NbSeS, 2D form
functional: GGA-PBE
mean NN distance: 2.526 angstrom
vertical height h between the lowest and highest atoms: 3.232 angstrom
lattice constant a: 3.413 angstrom
mean distance between the niobium site and the 6 closest atoms: 2.550 angstrom

Mo2S3Se in P-3m1, +1.5% shear strain between [1-100] and [11-20]
functional: PBE+D3(BJ)
mean NN distance: 2.416 angstrom
minimum distance from Mo to its nearest neighbors: 2.393 angstrom
first-shell Mo bond distance (max.): 2.521 angstrom

trigonal Ca2NH in P-3m1, #164, on the lattice of Ca2NF
functional: GGA-PBE
mean NN distance: 2.457 angstrom
mean distance between the hydrogen site and the 6 closest atoms: 2.688 angstrom

In4SbAs3 in P-43m, +3% biaxial strain in the (001) plane, other dimensions held
functional: GGA-PBEsol
mean NN distance: 2.718 angstrom
minimum distance from As to its nearest neighbors: 2.703 angstrom
first-shell As bond distance (max.): 2.706 angstrom

hexagonal VSe in P63/mmc, #194, on the lattice of NiSe
functional: GGA-PBE
mean NN distance: 2.505 angstrom
mean distance between the vanadium site and the 8 closest atoms: 2.532 angstrom

tetragonal MnK2F4 in I4/mmm, #139, +1% biaxial strain in the (001) plane, other dimensions held
functional: GGA-PBEsol
mean NN distance: 2.229 angstrom
minimum distance from K to its nearest neighbors: 2.585 angstrom
first-shell K bond distance (max.): 2.975 angstrom

monoclinic GeSi2N4 in Cc, #9, -3% uniaxial strain along [001], other dimensions held
functional: GGA-PBEsol
mean NN distance: 1.736 angstrom
minimum distance from N to its nearest neighbors: 1.710 angstrom
first-shell N bond distance (max.): 1.839 angstrom

VMoSe4 in P-6m2, on the lattice of TaMoSe4
functional: rev-vdW-DF2
mean NN distance: 2.534 angstrom
mean distance between the vanadium site and the 6 closest atoms: 2.512 angstrom

orthorhombic ordered Mg0.5Zn0.5O in Pmn21, #31, -3% uniaxial strain along [010], other dimensions held
functional: GGA-PBE
mean NN distance: 1.969 angstrom
minimum distance from O to its nearest neighbors: 1.964 angstrom
first-shell O bond distance (max.): 2.003 angstrom

diamond-cubic Ge in Fd-3m
functional: GGA-PBEsol
mean NN distance: 2.456 angstrom
lattice constant a: 5.673 angstrom
mean distance between the germanium site and the 4 closest atoms: 2.456 angstrom
measured: a = 5.658 Å (cubic)

hexagonal Al2LaB in P6222, #180, +2% uniaxial strain along [11-20], other dimensions held
functional: GGA-PBE
mean NN distance: 2.444 angstrom
minimum distance from B to its nearest neighbors: 2.211 angstrom
first-shell B bond distance (max.): 2.227 angstrom

monoclinic ordered W0.375Mo0.625N in Cm, #8, +2% biaxial strain in the (001) plane, other dimensions held
functional: GGA-PBEsol
mean NN distance: 2.161 angstrom
minimum distance from W to its nearest neighbors: 2.118 angstrom
first-shell W bond distance (max.): 2.251 angstrom

Sb2Te3, 2D form, +1.6% uniaxial strain along a shortest lattice vector, other dimensions held
functional: GGA-PBE
mean NN distance: 3.055 angstrom
vertical height h between the lowest and highest atoms: 7.353 angstrom
minimum distance from Te to its nearest neighbors: 3.019 angstrom
first-shell Te bond distance (max.): 3.199 angstrom

LaPbAlTiO6 in P42/mmc, -3% biaxial strain in the (001) plane, other dimensions held
functional: r²SCAN
mean NN distance: 2.027 angstrom
minimum distance from Ti to its nearest neighbors: 1.895 angstrom
first-shell Ti bond distance (max.): 1.947 angstrom

LaPb2NbO6 in P4/mmm
functional: r²SCAN
mean NN distance: 2.251 angstrom
lattice constant a: 4.345 angstrom
c-axis lattice parameter: 8.590 angstrom
mean distance between the lanthanum site and the 6 closest atoms: 2.251 angstrom

Ba2MnHgS4 in P4/mmm, +3% shear strain between [100] and [001]
functional: GGA-PBE
mean NN distance: 2.581 angstrom
minimum distance from Hg to its nearest neighbors: 2.403 angstrom
first-shell Hg bond distance (max.): 2.403 angstrom

CuAu-ordered GaSb0.5As0.5 in P-4m2, #115, +1.12% shear strain between [110] and [001]
functional: GGA-PBE
mean NN distance: 2.561 angstrom
minimum distance from Ga to its nearest neighbors: 2.531 angstrom
first-shell Ga bond distance (max.): 2.657 angstrom

tetragonal ordered Sn0.5Si0.5O2 in I41md, #109, +2.4% biaxial strain in the (001) plane, other dimensions held
functional: r²SCAN
mean NN distance: 1.820 angstrom
minimum distance from Sn to its nearest neighbors: 2.046 angstrom
first-shell Sn bond distance (max.): 2.061 angstrom

orthorhombic Hf7Sr in Pmm2, #25, +2.25% biaxial strain in the (001) plane, other dimensions held
functional: GGA-PBEsol
mean NN distance: 3.130 angstrom
minimum distance from Hf to its nearest neighbors: 3.054 angstrom
first-shell Hf bond distance (max.): 3.412 angstrom

SnSe2, 2D form, on the lattice of SnS2
functional: r²SCAN
mean NN distance: 2.670 angstrom
vertical height h between the lowest and highest atoms: 3.250 angstrom
mean distance between the selenium site and the 3 closest atoms: 2.670 angstrom

monoclinic Ru4HfCaGe4 in C2/m, #12, +2.4% shear strain between [001] and [010]
functional: GGA-PBE
mean NN distance: 2.550 angstrom
minimum distance from Hf to its nearest neighbors: 3.150 angstrom
first-shell Hf bond distance (max.): 3.592 angstrom

tetragonal Ga2InAsSb2 in I-4m2, #119, on the lattice of InGa2PSb2
functional: GGA-PBEsol
mean NN distance: 2.574 angstrom
mean distance between the arsenic site and the 4 closest atoms: 2.498 angstrom

alpha-SnS in Pnma, +1% uniaxial strain along [001], other dimensions held
functional: rev-vdW-DF2
mean NN distance: 2.651 angstrom
minimum distance from S to its nearest neighbors: 2.651 angstrom
first-shell S bond distance (max.): 2.693 angstrom

TiMoCSi in R3m, +3.6% shear strain between [11-20] and [1-100]
functional: r²SCAN
mean NN distance: 2.231 angstrom
minimum distance from Ti to its nearest neighbors: 2.090 angstrom
first-shell Ti bond distance (max.): 2.107 angstrom